Computed values

[LDA + Kubo-Greenwood on PBEsol geometries] intermetallic OsAl (No. 221), random distribution of aluminum vacancies, 12% of Al sites, equivalent to 6.1 per 100 total lattice sites, no thermal vibrations, isotropic average (remark: not checked against measurements; spin-orbit coupling, which is left out, would probably raise it): residual electrical resistivity = 41.8 μΩ cm, concentration-normalised residual resistivity of the defects = 6.8 μΩ cm per % of sites
[PBEsol + Kubo-Greenwood] intermetallic Cu3Al (No. 59), random distribution of aluminum vacancies, 25% of Al sites, equivalent to 6.2 per 100 total lattice sites, no thermal vibrations, isotropic average (remark: not checked against measurements): residual electrical resistivity = 19.6 μΩ cm, concentration-normalised residual resistivity of the defects = 3.1 μΩ cm per % of sites
[r²SCAN + Kubo-Greenwood on PBEsol geometries] tantalum trialuminide (Al3Ta) (No. 139), aluminum atoms randomly occupying tantalum lattice sites, D0₂₂-type, defect concentration 25% on the tantalum sublattice, 6.2 per 100 sites overall, no phonons, direction-averaged (remark: not checked against measurements; unreliable and perhaps mostly an artifact, as the method gives even the perfect crystal a sizable resistivity; the host has few or slow carriers, so it may be off severalfold; spin-orbit coupling, which is left out, would probably raise it): residual electrical resistivity = 186 μΩ cm, concentration-normalised residual resistivity of the defects = 30 μΩ cm per % of sites
[r²SCAN + Kubo-Greenwood on PBEsol geometries] zirconium mononitride (ZrN) (No. 225), chlorine atoms randomly occupying nitrogen lattice sites, 6% of N sites, equivalent to 2.9 per 100 total lattice sites, no thermal vibrations, isotropic average (remark: not checked against measurements): residual electrical resistivity = 17.6 μΩ cm, concentration-normalised residual resistivity of the defects = 6.1 μΩ cm per % of sites
[LDA + Kubo-Greenwood on PBEsol geometries] TiSi (Pnma), randomly placed Si atoms on Ti sites, 6.2 per 100 lattice sites, or 12% of the Ti sites, atoms at rest, averaged over directions (remark: not checked against measurements; may be somewhat high, as the method gives the perfect crystal a resistivity too; the host has few or slow carriers, so it may be off severalfold; many defects may have changed form on relaxing): residual electrical resistivity = 160 μΩ cm, concentration-normalised residual resistivity of the defects = 26 μΩ cm per % of sites
[PBEsol + Kubo-Greenwood] TiSi2 (Fddd), randomly placed interstitial N atoms, 6.2 per 100 lattice sites, atoms at rest, averaged over directions (remark: not checked against measurements): residual electrical resistivity = 97.6 μΩ cm, concentration-normalised residual resistivity of the defects = 16 μΩ cm per % of sites
[LDA + Kubo-Greenwood on PBEsol geometries] titanium aluminide (TiAl) (No. 123), randomly distributed O interstitials, concentration of 2.9 per 100 host sites, no thermal vibrations, isotropic average (remark: not checked against measurements): residual electrical resistivity = 36.4 μΩ cm, concentration-normalised residual resistivity of the defects = 12 μΩ cm per % of sites
[LDA + Kubo-Greenwood on PBEsol geometries] intermetallic Re2Al (No. 139), random distribution of rhenium vacancies, 9% of Re sites, equivalent to 6.2 per 100 total lattice sites, no thermal vibrations, isotropic average (remark: not checked against measurements): residual electrical resistivity = 145 μΩ cm, concentration-normalised residual resistivity of the defects = 23 μΩ cm per % of sites
[PBEsol + Kubo-Greenwood] niobium disilicide (NbSi2) (No. 180), anti-site disordering, long-range order parameter S = 0.76, with 1 fully ordered and 0 fully disordered, static lattice, directionally averaged (remark: not checked against measurements): residual electrical resistivity = 202 μΩ cm
[LDA + Kubo-Greenwood on PBEsol geometries] Cu80O20 in amorphous form, quenched from the melt, no thermal motion (remark: the same calculation in r2SCAN missed its lab check on glasses; a learned potential made the glass): residual electrical resistivity = 264 μΩ cm
[r²SCAN + Kubo-Greenwood on PBEsol geometries] tungsten disilicide (WSi2) (No. 139), randomly distributed C interstitials, concentration of 3.2 per 100 host sites, no thermal vibrations, isotropic average (remark: not checked against measurements; the extrapolation to zero broadening is over 20% unsure; the cells have too few levels near the Fermi level for a sure extrapolation; the host has few or slow carriers, so it may be off severalfold; the interstitials may not be on their most stable site; another site could change it twofold or more): residual electrical resistivity = 124 μΩ cm, concentration-normalised residual resistivity of the defects = 39 μΩ cm per % of sites
[LDA + Kubo-Greenwood on PBEsol geometries] CuAl2 (I4/mcm), antisite disorder, long-range order parameter 0.89, where 1 is ordered and 0 random, atoms at rest, averaged over directions (remark: not checked against measurements): residual electrical resistivity = 7.0 μΩ cm
[LDA + Kubo-Greenwood on PBEsol geometries] titanium monocarbide (TiC) (No. 225), silicon atoms randomly occupying titanium lattice sites, 6% of Ti sites, equivalent to 2.9 per 100 total lattice sites, no thermal vibrations, isotropic average (remark: not checked against measurements; over 15% unsure, as the sampled cells differ; the extrapolation to zero broadening is over 20% unsure; unreliable and perhaps mostly an artifact, as the method gives even the perfect crystal a sizable resistivity; functionals differ widely on it): residual electrical resistivity = 19.9 μΩ cm, concentration-normalised residual resistivity of the defects = 6.9 μΩ cm per % of sites
[LDA + Kubo-Greenwood on PBEsol geometries] pentatitanium trisilicide (Ti5Si3) (No. 193), random distribution of titanium vacancies, 10% of Ti sites, equivalent to 6.2 per 100 total lattice sites, no thermal vibrations, isotropic average (remark: not checked against measurements; the host has few or slow carriers, so it may be off severalfold): residual electrical resistivity = 246 μΩ cm, concentration-normalised residual resistivity of the defects = 39 μΩ cm per % of sites
[LDA + Kubo-Greenwood on PBEsol geometries] tantalum mononitride (TaN) (No. 225), random distribution of tantalum vacancies, 24% of Ta sites, equivalent to 12.0 per 100 total lattice sites, no thermal vibrations, isotropic average (remark: not checked against measurements; the true value may be far higher, owing to localization; the perfect host distorts too; part may come from the host's own distortion): residual electrical resistivity = 276 μΩ cm, concentration-normalised residual resistivity of the defects = 23 μΩ cm per % of sites
[LDA + Kubo-Greenwood on PBEsol geometries] rhodium silicide (RhSi) (No. 62), silicon atoms randomly occupying rhodium lattice sites, 12% of Rh sites, equivalent to 6.0 per 100 total lattice sites, no thermal vibrations, isotropic average (remark: not checked against measurements; the host has few or slow carriers, so it may be off severalfold; a cell changed shape, which a film might not allow): residual electrical resistivity = 226 μΩ cm, concentration-normalised residual resistivity of the defects = 38 μΩ cm per % of sites